Calculated properties

BaC2O5 [Pc], gap: HSE06, wavelength: 266, thickness: 500 | r²SCAN with independent particles and HSE06's gap, at 266 nm | refractive index at 266 nm, if that lies below the direct gap 1.67 | birefringence at 266 nm, if that lies below the direct gap 0.285